Simulation summary

At the r²SCAN+rVV10 level, the band of the twist of CH2 bonded to C and Si (mixed with the rock of CH3 bonded to C; the higher in wavenumber of 2 such; one mode per cell) at the reacting site after the step O-H* + Si(nPr)Cl3 → O-Si(nPr)Cl2* + HCl on α-cristobalite SiO2(101) with 4.9 single silanols per nm² (1.6 nm² cell) (remark: not checked against measurements; the product may have lower forms) shows an IR intensity per cell with the field normal to the surface of 0.4 km/mol. At the optB86b-vdW level, antiparallel-stacked bilayer SnS2 (AbC CbA) (under -2% biaxial strain, stacking listed bottom to top, anions in uppercase) (remark: not checked against measurements; sensitive to the choice of valence shells) shows an E − E(AbC AcB) of 74.51 meV per unit cell and an interlayer spacing d (between the facing atomic planes) of 3.673 Å.